Simulation summary

Q: What does DFT (PBEsol) give for V3Cr (#225)?
A: The electronic density of states near the Fermi level (within about 0.2 eV) is 1.388 states/eV per atom and the mean magnitude of the group velocity on the Fermi surface is 4.065 10⁵ m/s.

Q: What does DFT (LDA) give for CoPdTe4 (#10) (-2.4% equibiaxial strain in (001), other strain components zero)?
A: The electronic density of states near the Fermi level (within about 0.2 eV) is 0.395 states/eV per atom and the average in-plane stress (tensile positive) is -4.376 GPa.

Task: estimate the DFT (PBEsol) result for La2MnFeO6 (#148) (remark: not the ground state).
Answer: electronic density of states near the Fermi level (within about 0.2 eV) 0.314 states/eV per atom, near-E_F spin polarization -99.86 % and largest atomic spin magnetic moment 3.578 Bohr magnetons

Q: What does SCAN give for NbTi2TaSi4 (#47) (at a pressure of 16 GPa)?
A: The electronic density of states near the Fermi level (within about 0.2 eV) is 0.450 states/eV per atom.

Task: estimate the DFT (LDA) result for Heusler TiNi2Al.
Answer: electronic density of states near the Fermi level (within about 0.2 eV) 0.855 states/eV per atom and mean magnitude of the group velocity on the Fermi surface 2.903 10⁵ m/s

Task: estimate the DFT (PBEsol) result for Pb2ZrNbO6 (#225) (ε_biax = +2.4% in the (001) plane).
Answer: electronic density of states near the Fermi level (within about 0.2 eV) 0.388 states/eV per atom, E_strained − E_unstrained 16.28 meV/atom and average in-plane stress (tensile positive) 7.865 GPa

Task: estimate the BLYP result for TiMoN2 (#25).
Answer: electronic density of states near the Fermi level (within about 0.2 eV) 0.095 states/eV per atom

Task: estimate the LAK result for InCu2AuSn2 (I4mm) (on the lattice of AgCu2AuSn2).
Answer: electronic density of states near the Fermi level (within about 0.2 eV) 0.269 states/eV per atom

Task: estimate the DFT (PBE) result for Cu3Au-type TaIr3.
Answer: electronic density of states near the Fermi level (within about 0.2 eV) 0.364 states/eV per atom, mean magnitude of the group velocity on the Fermi surface 6.033 10⁵ m/s, shear modulus (VRH average) 210.7 GPa, polycrystalline Young's modulus (Hill) 519.7 GPa, elastic stiffness constant C11 537.1 GPa and elastic stiffness constant C12 218.8 GPa

Task: estimate the DFT (PBEsol) result for eta-Hf3N2 (R-3m) (+1% uniaxial strain along [0001]).
Answer: electronic density of states near the Fermi level (within about 0.2 eV) 0.330 states/eV per atom

Q: What does PBE+D3(BJ) give for TaSn2Se6 (P-3m1)?
A: The electronic density of states near the Fermi level (within about 0.2 eV) is 0.264 states/eV per atom.

Q: What does DFT (PBE) give for CrCTe (#31) (ε_biax = -1% in the (010) plane)?
A: The electronic density of states near the Fermi level (within about 0.2 eV) is 0.374 states/eV per atom, the near-E_F spin polarization is 60.31 %, the largest atomic spin magnetic moment is 2.339 Bohr magnetons, the E_strained − E_unstrained is 2.516 meV/atom and the average in-plane stress (tensile positive) is -2.466 GPa.

Task: estimate the DFT (PBE) result for Ni8CN (P4/mmm) (no spin).
Answer: electronic density of states near the Fermi level (within about 0.2 eV) 1.715 states/eV per atom and energy with respect to the ferromagnetically initialized state 7.19 meV per Ni atom

Q: What does AM05 give for AgInTe2 (#160) (ε_biax = -1.6% in the (11-20) plane)?
A: The electronic density of states near the Fermi level (within about 0.2 eV) is 0.440 states/eV per atom, the mean magnitude of the group velocity on the Fermi surface is 6.204 10⁵ m/s, the E_strained − E_unstrained is 2.134 meV/atom and the average in-plane stress (tensile positive) is -0.882 GPa.

Q: What does DFT (LDA) give for LiHgB2C2 (#164)?
A: The electronic density of states near the Fermi level (within about 0.2 eV) is 0.235 states/eV per atom.

Q: What does PBE+SOC give for W3GeSi5 (Cm) (+3.6% biaxial strain in the (001) plane)?
A: The electronic density of states near the Fermi level (within about 0.2 eV) is 0.190 states/eV per atom.